Calculated properties

compound	system	method	remark	quadrupole coupling C_Q of ¹⁷O [MHz]
amorphous InGaZnO4	O atom (bonded to 1 In, 1 Ga and 1 Zn; 3.20 Å from the defect) at interstitial H (charge -1; as H on metal; nearest metals Zn at 1.7 Å, In at 1.9 Å, Zn at 2.6 Å, Zn at 3.4 Å and Ga at 3.4 Å)	LAK on r²SCAN geometries	such values missed their lab check; a learned potential made the glass; usually not the lowest form at this charge	5.59